{"compound": "Ag at the symmetric tilt GB in hcp Ru with boundary plane (10-13) and tilt axis [1-210]", "system": "replacing Ru, 4.5 solute atoms per nm²", "method": "DFT-r2SCAN", "d_min(Ag-Ag) [Å]": 2.70, "nearest-neighbour Ag–Ru spacing (minimum) [Å]": 2.78, "Bader-analysis charge state of the silver solute (negative = electrons gained) [e]": -0.07, "expansion normal to the boundary relative to the clean boundary [Å]": 0.12}